First-principles data

compound, system, theory, remark, "E_B (positive = exothermic binding) from 2 atomic H, same charge +1 on both sides of the reaction [eV]", "energy gained on binding 2 isolated hydrogen atoms, Fermi level at the VBM of In₀.₅Ga₀.₅As [eV]"
complex of one oxygen vacancy and 2 hydrogen atoms near the interface of Al₂O₃ on In₀.₅Ga₀.₅As(110), "within the amorphous Al₂O₃ network, 0.3 Å beyond interface 1, where the upper (110) surface of In₀.₅Ga₀.₅As joins it", HISS, one site in one model; includes a wider rearrangement of the stack; the carrier is trapped on other atoms nearby; not checked against measurements, 2.97, 5.37